TiVO4 in Pmmm by DFT (PBE) => volume 10.4 Å^3/atom